compound & symmetry & functional & result \\
\hline
RbSc5S8 & C2/m & DFT (r2SCAN) & field gradient Vzz (Rb) 4.61 ×10²¹ V/m²; field gradient's asymmetry (Rb) 0.76; quadrupole coupling size (Rb) 14.9 MHz; highest NQR line (Rb) 8.12 MHz \\
InRh₂Y₄Ge₄ & No. 12 & DFT (r2SCAN) & field gradient Vzz (Rh) 4.29 ×10²¹ V/m²; field gradient's asymmetry (Rh) 0.41; field gradient Vzz (In) -6.75 ×10²¹ V/m²; field gradient's asymmetry (In) 0.48; quadrupole coupling size (In) 126 MHz; highest NQR line (In) 20.6 MHz \\
SnTi₃H & No. 221 & DFT (r2SCAN) & field gradient Vzz (H) 0.01 ×10²¹ V/m² \\
PtRuScY & No. 99 & DFT (r2SCAN) & field gradient Vzz (Ru) 2.71 ×10²¹ V/m²; field gradient's asymmetry (Ru) 0.00; quadrupole coupling size (Ru) 30.1 MHz; highest NQR line (Ru) 9.03 MHz \\
GaSc₂Ge & No. 38 & DFT (r2SCAN) & field gradient Vzz (Ga) -4.82 ×10²¹ V/m²; field gradient's asymmetry (Ga) 0.78; quadrupole coupling size (Ga) 19.9 MHz; highest NQR line (Ga) 10.9 MHz; field gradient Vzz (Ge) -5.01 ×10²¹ V/m²; field gradient's asymmetry (Ge) 0.04 \\
SnAcSbO₆ & No. 163 & DFT (r2SCAN) & field gradient Vzz (Ac) -20.0 ×10²¹ V/m²; field gradient's asymmetry (Ac) 0.00; field gradient Vzz (Sn) 4.19 ×10²¹ V/m²; field gradient's asymmetry (Sn) 0.00; field gradient Vzz (Sb) 2.49 ×10²¹ V/m²; field gradient's asymmetry (Sb) 0.00 \\
Cs2NaLi2I5 & C2/m & r2SCAN+rVV10 & field gradient Vzz (Cs) -2.66 ×10²¹ V/m²; field gradient's asymmetry (Cs) 0.91; quadrupole coupling size (Cs) 0.220 MHz; highest NQR line (Cs) 0.043 MHz; field gradient Vzz (Na) -0.105 ×10²¹ V/m²; field gradient's asymmetry (Na) 0.91 \\
ScTlCs₂Br₆ & No. 148 & r2SCAN+rVV10 & field gradient Vzz (Sc) 0.186 ×10²¹ V/m²; field gradient's asymmetry (Sc) 0.00; quadrupole coupling size (Sc) 0.989 MHz; highest NQR line (Sc) 0.212 MHz; field gradient Vzz (Br) 13.3 ×10²¹ V/m²; field gradient's asymmetry (Br) 0.10 \\
MgPa₂Ca₃P₆ & No. 12 & DFT (r2SCAN) & field gradient Vzz (Pa) 6.72 ×10²¹ V/m²; field gradient's asymmetry (Pa) 0.19; field gradient Vzz (Mg) 0.22 ×10²¹ V/m²; field gradient's asymmetry (Mg) 0.15; quadrupole coupling size (Mg) 1.06 MHz; highest NQR line (Mg) 0.317 MHz \\
Ga₆RhRu₅ & No. 71 & DFT (r2SCAN) & field gradient Vzz (Rh) 1.04 ×10²¹ V/m²; field gradient's asymmetry (Rh) 0.49 \\
ErCoC₆N₆ & No. 194 & DFT (r2SCAN) & field gradient Vzz (N) -5.34 ×10²¹ V/m²; field gradient's asymmetry (N) 0.01; quadrupole coupling size (N) 2.64 MHz; highest NQR line (N) 1.99 MHz \\
Ce₄As₃ & No. 220 & r2SCAN+rVV10 & field gradient Vzz (As) 4.76 ×10²¹ V/m²; field gradient's asymmetry (As) 0.00; quadrupole coupling size (As) 35.8 MHz; highest NQR line (As) 17.9 MHz \\
Hg₂PCl & No. 51 & r2SCAN+rVV10 & field gradient Vzz (P) 1.99 ×10²¹ V/m²; field gradient's asymmetry (P) 0.28; field gradient Vzz (Cl) 7.63 ×10²¹ V/m²; field gradient's asymmetry (Cl) 0.37; quadrupole coupling size (Cl) 15.1 MHz; highest NQR line (Cl) 7.70 MHz \\
IrNi & No. 12 & DFT (r2SCAN) & field gradient Vzz (Ni) 2.36 ×10²¹ V/m²; field gradient's asymmetry (Ni) 0.67; quadrupole coupling size (Ni) 9.23 MHz; highest NQR line (Ni) 4.95 MHz \\
PbAgLiI₄ & No. 74 & r2SCAN+rVV10 & field gradient Vzz (Li) 0.035 ×10²¹ V/m²; field gradient's asymmetry (Li) 0.25; quadrupole coupling size (Li) 0.034 MHz; highest NQR line (Li) 0.017 MHz; field gradient Vzz (Ag) -4.47 ×10²¹ V/m²; field gradient's asymmetry (Ag) 0.64 \\
C₃H₆ClN₃O₄ & No. 36 & r2SCAN+rVV10 & field gradient Vzz (Cl) -2.88 ×10²¹ V/m²; field gradient's asymmetry (Cl) 0.55; quadrupole coupling size (Cl) 5.69 MHz; highest NQR line (Cl) 2.98 MHz \\